ordered Hf0.5Ti0.5C (space group Pmmn), constrained to the HfZrC2 lattice by r2SCAN -> electrical resistivity at 300 K 36.0 μΩ·cm
CuLaCa2 (space group P4mm) by PBEsol -> electrical resistivity at 300 K 115.5 μΩ·cm
ordered Hf0.5Ti0.5W3 (space group Cmmm) by r2SCAN -> electrical resistivity at 300 K 10.5 μΩ·cm
Zr4AsN2S (space group P-6m2) by PBEsol -> electrical resistivity at 300 K 25.0 μΩ·cm
AgAl7 (space group Cmmm), on the lattice of CuAl7 by PBEsol -> electrical resistivity at 300 K 5.3 μΩ·cm
Mo2IrRh (space group Cmmm) by r2SCAN -> electrical resistivity at 300 K 7.1 μΩ·cm
IrNiRu (space group I4mm), constrained to the RuNiCu lattice by PBEsol -> electrical resistivity at 300 K 8.1 μΩ·cm
MgPtZn (space group Pm) by PBEsol -> electrical resistivity at 300 K 10.8 μΩ·cm